| Formula | Symmetry | Case | Functional | Remark | Result |
|---|---|---|---|---|---|
| BuSH adsorbed on bare Ir(111) | - | coverage 0.98 per nm², intact | vdW-DF2 | - | length of the shortest adsorbate-to-surface S-Ir bond 2.43 Å |
| gaseous (tert-butylimido)tris(dimethylamido)tantalum (Ta(NtBu)(NMe2)3) | - | C atom (bonded to 3 H and C; one of 3 alike), isolated molecule | r²SCAN ΔSCF on r²SCAN+rVV10 geometries | its lab check passed, but lacked some of these elements | C 1s CEBE (vs. vacuum, calibrated to one measured line) 289.76 eV; ΔE_B(C 1s) relative to C bound to 4 H in CH4(g) -1.08 eV; initial-state contribution to the carbon 1s chemical shift from carbon with 4 bonded hydrogen neighbours in CH4 vapour -0.04 eV; core-hole screening part of the C 1s CLS relative to C coordinated to 4 H in an isolated CH4 molecule -1.04 eV |
| layered hexagonal AlN co-doped with 25 cat% Mg and 12.5 cat% Ta, held flat | - | clamped to the wurtzite phase's (0001) plane at -2% biaxial strain, one quasi-random Al30Mg12Ta6N48 cell | DFT (LDA) | not checked against measurements | lattice parameter a 3.137 Å; unit-cell parameter c 4.513 Å |
| interstitial O in amorphous In-Ga oxide (In:Ga = 1:1) | - | at a site where it rests at charge 0 as a peroxide ion, with O bonded to Ga at 2.00 Å, In at 2.16 Å, and O bonded to In at 2.22 Å, In at 2.34 Å, In at 2.53 Å, Fermi level at the conduction band minimum, against ½O2 | DFT-HSE06 | a learned potential made the glass; not checked against measurements, and a related check on crystals missed; one site in one model | formation energy of the defect in the 0 charge state 1.08 eV; formation energy of the defect in the -2 charge state -0.74 eV |
| pristine RuAl (110) facet | - | C atom (bonded to 2 H, C and S) of intact adsorbed BuSH, coverage 1.00 per nm² | PBEsol ΔSCF on r²SCAN+rVV10 geometries | not checked against measurements; at best metastable, as a reacted form is lower | core-level C 1s binding-energy shift (relative to C bonded to 2 H, C and S in gaseous BuSH, after adding the adsorbate-free surface's work function) -1.53 eV |
| aqueous conversion of [Ta(C4H4O5)(OH)3(H2O)] (distorted octahedral, singlet, ligand bound by 1 alcohol O and 1 carboxyl O, protonated at carboxyl O) to [Ta(C4H4O5)(OH)3] (octahedral, singlet, ligand bound by 1 alcohol O and 2 carboxyl O, protonated at carboxyl O) | - | balanced by liquid water; ligand, in any protonation state: L-malate | r²SCAN-D4/SMD//B3LYP-D4 with no outer waters | not checked against measurements | ΔG°(25 °C) -0.1 kJ/mol |
| amorphous InGaZnO4 with a low mass density of 5.24 g cm⁻³ | - | O atom (bonded to 1 In and 2 Ga; 3.92 Å from the defect) at interstitial H (charge +1; as a hydroxyl; nearest metals Ga at 2.4 Å, Ga at 2.5 Å, Zn at 2.9 Å, Zn at 3.1 Å and Ga at 3.2 Å) | DFT-r2SCAN | such values missed their lab check; a learned potential made the glass | nuclear quadrupole coupling constant C_Q of ¹⁷O 4.82 MHz; η (EFG) 0.51 |
| O2 adsorbed on Ru(0001) precovered with 1.9 chd per nm² | - | 1.59 nm² cell, chd: 1,3-cyclohexadiene | r²SCAN+rVV10//rev-vdW-DF2 | the same calculation in rev-vdW-DF2 missed its lab check on clean surfaces; an adsorbed state may be short-lived; only a state on top of the layer, and a chemisorbed one may have been missed | binding energy to the surface (negative if bound) -0.24 eV |
| rock salt AlN with compensating vacancies on 4.17% of the cation sites and compensating vacancies on 4.17% of the N sites | - | stress-free, Al46N46 cell | HSE06 on r²SCAN+rVV10 geometries | the same calculation in r2SCAN+rVV10 missed its lab check | energy relative to the wurtzite phase 236.5 meV per formula unit |
| Ga-Zn-O in the amorphous phase (Ga:Zn at. ratio 1:1) | - | Zn atom (neighbours O at 1.98, 2.04 and 2.09 Å; H at 1.68 Å; nearest metal Zn at 2.98 Å; 1.6 Å from the defect) at an O vacancy holding one H (charge +1; as H on metal; the missing O was bonded to 2 Ga and 2 Zn; nearest metals Zn at 1.6 Å, Zn at 1.9 Å, Ga at 3.1 Å, Zn at 3.1 Å and Ga at 3.2 Å) | LAK ΔSCF on r²SCAN geometries | not checked against measurements; a learned potential made the glass; includes a lasting rearrangement of the glass; without the cell's charged background, about 0.2 eV higher per unit of positive charge | Zn 2p core-level shift (CLS) from the mean Zn binding energy in the pristine film 0.28 eV |
| cubic W | Im-3m | interstitial chlorine (Cl_{i}) diffusion, under 1 bar of Cl2, as if the solution stayed dilute and no compound formed | r²SCAN + harmonic transition-state theory | not checked against measurements | log10 permeability in atoms/(m·s) at 100 °C -99.1; log10 permeability in atoms/(m·s) at 400 °C -47.3; log10 permeability in atoms/(m·s) at 800 °C -23.2 |
| HfZrO4 | Pc | Cu on Hf's site, polar orthorhombic phase, Hf and Zr in alternate (001) planes, charge +1, spin 2, about C1 symmetry, nucleus: Cu with 6 O at 1.94 to 2.22 Å, part of the defect and with the most spin | r²SCAN on HSE06 geometries | transition-metal guests' couplings missed their lab check; this charge is never the stable one; a lower, rearranged state exists; much of the isotropic part may be the PAW potential's error; the orbital term is left out, and may be large | Fermi contact contribution to the ⁶³Cu hyperfine coupling -144 MHz |